| formula | measured | method | mass density [g/cm^3] | energy above the lowest-energy combination of other phases [meV per atom] | cohesive energy [eV/atom] |
|---|---|---|---|---|---|
| tetradymite Bi2Te2S | density = 7.3 g/cm³ (tetradymite, natural mineral) | r2SCAN+rVV10 | 7.34 | -11 | 2.98 |